First-principles data

According to GGA-PBE, hexagonal Sc4GeAlC2 in #187 (+3% [0001] uniaxial strain) has an atomic volume of 17.6 Å³/atom.
According to GGA-PBEsol, monoclinic NbTi5C2N2 in #5 has an atomic volume of 11.5 Å³/atom.
At the revPBE+D3(BJ) level, beta-Si3N4 (starting from the P63/m structure) shows a calculated E_gap of 4.33 eV. In experiments on Si3N4 (amorphous), the band gap is 5.0 eV (approximate value).
At the MACE-MPA-0 (machine-learned potential) level, YLuO3 in R-3c shows a min. optical phonon freq. at Γ (imag. as negative) of -195.1 cm⁻¹.
According to GGA-PBEsol, TaCuAl10 in R-3 (-1% uniaxial strain along [0001]) has an average lateral strain of 0.353 %.
According to r2SCAN meta-GGA, tetragonal Nb4WSi in #124 (remark: doubtful: it includes the strain energy of another functional's geometry) has a formation energy per atom of -0.06 eV/atom.
According to GGA-PBEsol, trigonal ordered Mg0.25Cd0.25Zn0.5S in #156 ((0001) in-plane biaxial strain of +1%, no out-of-plane cell relaxation) has a total (electronic + ionic) dielectric constant of 8.8.
According to r2SCAN meta-GGA, tetragonal Ba2ZrPbO6 in #123 has a calculated direct gap Eg,dir of 1.894 eV.
According to PET-OMAD-S (machine-learned potential), hcp Pb in #194 (remark: without LO-TO splitting) has an ω_max(Γ) of 61 cm⁻¹.
At the GGA-PBE level, orthorhombic KCuAgI3 in #25 shows an atomic volume of 35.1 Å³/atom.
According to r²SCAN+SOC, orthorhombic AuSi4 in #68 has a N(EF) of 0.387 states/eV per atom.
At the GGA-PBE level, orthorhombic Ti2TaVS8 in #35 (remark: doubtful: it includes the strain energy of another functional's geometry) shows a formation energy per atom of -0.98 eV/atom.